Simulation summary

- bixbyite In2O3 [Ia-3], Be on In's site, on the 24d site with 6 O neighbours at a mean 2.19 Å: r²SCAN shortest Be–O bond length, q = -1 1.61 Å, Be dopant offset from the lattice site at q = -1 0.76 Å
- α-quartz silica, point defect Be_Si: DD-RSH-CAM (remark: this charge state isn't settled) shortest Be–O bond length, q = 0 1.49 Å, Be dopant offset from the lattice site at q = 0 0.14 Å, shortest Be–O bond length, q = -1 1.53 Å, Be dopant offset from the lattice site at q = -1 0.31 Å, shortest Be–O bond length, q = -2 1.59 Å, Be dopant offset from the lattice site at q = -2 0.07 Å
- magnesium aluminate spinel, point defect Be_Al: DD-RSH-CAM shortest Be–O bond length, q = +1 1.62 Å, Be dopant offset from the lattice site at q = +1 0.52 Å, shortest Be–O bond length, q = 0 1.62 Å, Be dopant offset from the lattice site at q = 0 0.44 Å, shortest Be–O bond length, q = -1 1.89 Å, Be dopant offset from the lattice site at q = -1 0.03 Å